1. GdMg7 in Fm-3m: r2SCAN meta-GGA calculated bandgap energy 0.00 eV